DFT results

YFBr2 (space group No. 71), 2D sheet, 3L by MACE-MPA-0+D3(BJ) (machine-learned potential) → energy of cleavage 0.22 J m-2